DFT results

LDA predicts that orthorhombic Sb<sub>2</sub>NbAsO<sub>10</sub> in Amm2 (remark: doubtful) has a harmonic average of the effective mass of holes over crystal directions of 1.730 m_0.

rSCAN gives wurtzite GaP a formation enthalpy of -0.51 eV atom⁻¹. In the lab, GaP (zincblende, F-43m) shows a formation enthalpy of -100.4 kJ/mol (298.15 K).

PBEsol gives a (110)-oriented chalcopyrite CuGaSe<sub>2</sub> surface (film 7.9 angstroms in thickness) an electron affinity of 4.07 eV. When CuGaSe2 (I-42d) is measured, the electron affinity is 4 eV.

PBE+D3(BJ) gives the point defect Sb<sub>Te</sub> (site 1 of 8) in monoclinic ordered W<sub>0.25</sub>Mo<sub>0.75</sub>Te<sub>2</sub> in Pm (with 12.5% antimony) an a-axis length of 6.371 angstrom, a length of lattice vector b of 3.461 angstrom, a lattice constant c of 13.04 angstrom, a mean dopant-site bond length (CN = 3) of 2.814 angstrom and a per-atom volume change ΔV/V<sub>0</sub> of -1.105 %.